## hexagonal NSiTi2 (P63/mmc, no. 194)
DFT (PBEsol) results
ρph(300 K) along the most conductive axis: 8.79 μΩ·cm
electrical resistivity anisotropy ratio (max/min): 4.65
phonon contribution to the electrical resistivity at 77 K (Ziman formula): 0.93 μΩ·cm
phonon-limited temperature coefficient of resistivity α (300 K): 0.444 % per K
electron momentum relaxation time at 300 K (Drude model): 17.5 fs
plasma frequency (PBEsol): 4.85 eV

## monoclinic CoNi3Si8 (C2/m, no. 12)
DFT (PBEsol) results
ρph(300 K) along the most conductive axis: 10.31 μΩ·cm
electrical resistivity anisotropy ratio (max/min): 1.12
phonon contribution to the electrical resistivity at 77 K (Ziman formula): 1.26 μΩ·cm
phonon-limited temperature coefficient of resistivity α (300 K): 0.400 % per K
electron momentum relaxation time at 300 K (Drude model): 22.0 fs
plasma frequency (PBEsol): 4.54 eV

## tetragonal AgHfIr2Mg2 (P4/mmm, no. 123)
DFT (PBEsol) results
ρph(300 K) along the most conductive axis: 4.97 μΩ·cm
electrical resistivity anisotropy ratio (max/min): 2.99
phonon contribution to the electrical resistivity at 77 K (Ziman formula): 1.66 μΩ·cm
phonon-limited temperature coefficient of resistivity α (300 K): 0.355 % per K
electron momentum relaxation time at 300 K (Drude model): 23.9 fs
plasma frequency (PBEsol): 4.79 eV

## trigonal Al2CaGe2Zn2 (P-3m1, no. 164)
r2SCAN meta-GGA results
ρph(300 K) along the most conductive axis: 17.04 μΩ·cm
electrical resistivity anisotropy ratio (max/min): 109.91
ρph(77 K) from Ziman's formula with r2SCAN: 4.48 μΩ·cm
r2SCAN relative temperature coefficient of the electron-phonon resistivity, d(ln ρ)/dT, at 300 K: 0.358 % per K
Drude relaxation time at 300 K (r2SCAN): 19.6 fs
plasma energy ħω_p (r2SCAN): 3.13 eV

## orthorhombic Cu2GdMnNi2 (Cmmm, no. 65)
DFT (PBEsol) results
ρph(300 K) along the most conductive axis: 12.96 μΩ·cm
average phonon-limited current spin polarization: -45 %
magnitude of the mean phonon-limited current spin polarization: 45 %
highest spin polarisation of the phonon-limited conductivity along any direction: 48 %

## CsPt9CuSiAs2 (Amm2)
r2SCAN meta-GGA results
ρph(300 K) along the most conductive axis: 22.51 μΩ·cm
electrical resistivity anisotropy ratio (max/min): 30.56
ρph(77 K) from Ziman's formula with r2SCAN: 7.03 μΩ·cm
r2SCAN relative temperature coefficient of the electron-phonon resistivity, d(ln ρ)/dT, at 300 K: 0.348 % per K
Drude relaxation time at 300 K (r2SCAN): 13.2 fs
plasma energy ħω_p (r2SCAN): 3.26 eV

## SnBi3Sb6 (R3m)
DFT (PBEsol) results
ρph(300 K) along the most conductive axis: 23.49 μΩ·cm
electrical resistivity anisotropy ratio (max/min): 1.76
phonon contribution to the electrical resistivity at 77 K (Ziman formula): 5.89 μΩ·cm
phonon-limited temperature coefficient of resistivity α (300 K): 0.343 % per K
electron momentum relaxation time at 300 K (Drude model): 10.5 fs
plasma frequency (PBEsol): 4.11 eV

## trigonal strontium subnitride (P-3m1, no. 164)
r2SCAN meta-GGA results
ρph(300 K) along the most conductive axis: 5.24 μΩ·cm

## β-gallium
r2SCAN meta-GGA results
remark: relaxed again into space group Cmcm
ρph(300 K) along the most conductive axis: 7.90 μΩ·cm

## cubic CoCuNi6 (Fm-3m, no. 225)
DFT (PBEsol) results
ρph(300 K) along the most conductive axis: 2.18 μΩ·cm
average phonon-limited current spin polarization: 89 %
magnitude of the mean phonon-limited current spin polarization: 89 %
highest spin polarisation of the phonon-limited conductivity along any direction: 89 %

## alpha-titanium silicocarbide
r2SCAN meta-GGA results
ρph(300 K) along the most conductive axis: 17.21 μΩ·cm
electrical resistivity anisotropy ratio (max/min): 1.34
ρph(77 K) from Ziman's formula with r2SCAN: 1.69 μΩ·cm
r2SCAN relative temperature coefficient of the electron-phonon resistivity, d(ln ρ)/dT, at 300 K: 0.440 % per K
Drude relaxation time at 300 K (r2SCAN): 14.2 fs
plasma energy ħω_p (r2SCAN): 4.28 eV

## monoclinic GeNi2Si (P21/m, no. 11)
r2SCAN meta-GGA results
ρph(300 K) along the most conductive axis: 9.77 μΩ·cm

## hexagonal MgMo2N3 (P63/mmc, no. 194), spin-orbit: if heavy
r2SCAN meta-GGA results
ρph(300 K) along the most conductive axis: 19.20 μΩ·cm
electrical resistivity anisotropy ratio (max/min): 39.37
Ziman resistivity ρe-ph at T = 77 K (r²SCAN plus SOC correction, if any): 1.50 μΩ·cm
temperature coefficient of the phonon-limited resistivity at 300 K (r2SCAN, with any spin-orbit correction): 0.476 % per K
r2SCAN Drude scattering time τ of electrons at 300 K, including any SOC correction: 12.9 fs
plasma frequency (r2SCAN, with any SOC correction): 3.66 eV

## CoNi (Pmma)
DFT (PBEsol) results
ρph(300 K) along the most conductive axis: 2.05 μΩ·cm
average phonon-limited current spin polarization: 88 %
magnitude of the mean phonon-limited current spin polarization: 88 %
highest spin polarisation of the phonon-limited conductivity along any direction: 90 %

## Ca2YCu2Si2S (P63/mmc)
r2SCAN meta-GGA results
ρph(300 K) along the most conductive axis: 18.80 μΩ·cm

## orthorhombic AsCsIn2Sb (Pmmn, no. 59)
DFT (PBEsol) results
ρph(300 K) along the most conductive axis: 15.86 μΩ·cm
electrical resistivity anisotropy ratio (max/min): 42.50
phonon contribution to the electrical resistivity at 77 K (Ziman formula): 8.14 μΩ·cm
phonon-limited temperature coefficient of resistivity α (300 K): 0.341 % per K
electron momentum relaxation time at 300 K (Drude model): 10.5 fs
plasma frequency (PBEsol): 3.57 eV